Within r2SCAN meta-GGA, Cr2GeO4F2 (space group Pnma) (remark: not the ground state) is found to have a calculated density of 4.693 g/cm^3, an average nearest-neighbor distance ⟨dNN⟩ of 1.831 angstrom, an a-axis lattice constant of 9.250 angstrom, a b of 8.785 angstrom, a c lattice constant of 4.853 angstrom and a mean Cr-site bond distance (CN = 6) of 1.954 angstrom. Within DFT (PBE), ordered In₀.₈Ga₀.₂As₀.₄P₀.₆ (space group I4̄m2, no. 119) is found to have a calculated density of 4.835 g/cm^3, an average nearest-neighbor distance ⟨dNN⟩ of 2.562 angstrom, an a-axis lattice constant of 4.213 angstrom, a c lattice constant of 29.86 angstrom and a mean P-site bond distance (CN = 4) of 2.581 angstrom. Within rev-vdW-DF2, SnGeTe4 (space group P-3m1) is found to have a calculated density of 6.561 g/cm^3, an average nearest-neighbor distance ⟨dNN⟩ of 3.007 angstrom, an a-axis lattice constant of 4.333 angstrom, a c lattice constant of 10.92 angstrom and a mean Te-site bond distance (CN = 3) of 3.007 angstrom. Mo₆NiSe₈ (space group R3̄, no. 148) was studied in DFT (PBEsol), where its calculated density equals 7.419 g/cm^3, its average nearest-neighbor distance ⟨dNN⟩ equals 2.468 angstrom, its a-axis lattice constant equals 9.521 angstrom, its c lattice constant equals 10.83 angstrom and its mean Ni-site bond distance (CN = 2) equals 2.268 angstrom. Within DFT (PBE), Cs2Sr2Cl3Br3 (space group P-4m2) is found to have a calculated density of 3.211 g/cm^3, an average nearest-neighbor distance ⟨dNN⟩ of 3.156 angstrom, an a-axis lattice constant of 5.885 angstrom, a c lattice constant of 11.75 angstrom and a mean Sr-site bond distance (CN = 6) of 2.941 angstrom. ordered PbGe₀.₅Si₀.₅O₄ (space group Cmm2, no. 35) was studied in DFT (PBEsol), where its calculated density equals 7.973 g/cm^3, its average nearest-neighbor distance ⟨dNN⟩ equals 1.893 angstrom, its a-axis lattice constant equals 6.532 angstrom, its b equals 6.558 angstrom, its c lattice constant equals 6.254 angstrom and its mean Pb-site bond distance (CN = 6) equals 2.151 angstrom. ordered KBr₀.₅I₀.₅ (space group P4/mmm, no. 123) was studied in DFT (PBEsol), where its calculated density equals 2.994 g/cm^3, its average nearest-neighbor distance ⟨dNN⟩ equals 3.406 angstrom, its a-axis lattice constant equals 4.817 angstrom, its c lattice constant equals 6.812 angstrom and its mean K-site bond distance (CN = 6) equals 3.406 angstrom. Within DFT (PBEsol), HfMoN2 (space group P-6m2) is found to have a calculated density of 11.86 g/cm^3, an average nearest-neighbor distance ⟨dNN⟩ of 2.180 angstrom, an a-axis lattice constant of 2.979 angstrom, a c lattice constant of 5.509 angstrom and a mean Mo-site bond distance (CN = 6) of 2.157 angstrom. ordered Si₁.₅Ge₀.₅Pb (space group F222, no. 22) was studied in r2SCAN meta-GGA, where its calculated density equals 7.202 g/cm^3, its average nearest-neighbor distance ⟨dNN⟩ equals 2.691 angstrom, its a-axis lattice constant equals 3.129 angstrom, its b equals 7.118 angstrom, its c lattice constant equals 23.66 angstrom and its mean Pb-site bond distance (CN = 6) equals 3.013 angstrom. Within r2SCAN meta-GGA, LaTi2AlO6 (space group Pmn21) is found to have a calculated density of 5.241 g/cm^3, an average nearest-neighbor distance ⟨dNN⟩ of 1.909 angstrom, an a-axis lattice constant of 8.038 angstrom, a b of 5.296 angstrom, a c lattice constant of 5.323 angstrom and a mean Ti-site bond distance (CN = 6) of 2.072 angstrom. elpasolite Cs₂NaScBr₆ was studied in DFT (PBEsol), where its calculated density equals 4.073 g/cm^3, its average nearest-neighbor distance ⟨dNN⟩ equals 2.902 angstrom, its a-axis lattice constant equals 10.99 angstrom and its mean Br-site bond distance (CN = 2) equals 2.747 angstrom. When it is measured, a = 11.07 Å (elpasolite (cubic K2NaAlF6 type), powder X-ray diffraction). Within DFT (PBE), ordered In₀.₂₅Ga₀.₇₅P (space group Amm2, no. 38) is found to have a calculated density of 4.182 g/cm^3, an average nearest-neighbor distance ⟨dNN⟩ of 2.407 angstrom, an a-axis lattice constant of 3.971 angstrom, a b of 7.954 angstrom, a c lattice constant of 11.26 angstrom and a mean P-site bond distance (CN = 4) of 2.436 angstrom.